Computed values

Task: estimate the r2SCAN molecular dynamics result for the recoil ejection of GaCl from the surface of clean GaAs(110) surface after addition of 1.5 Cl/nm² (1.35 nm² cell, 0 K, one simulation of a 5.022 eV kick along the outward normal to the whole GaCl unit, which is anchored by 3 Ga-As bonds and whose Ga sits 1.79 Å below the top atom).
Answer: surface-normal KE of GaCl at 292.51 fs 0.09 eV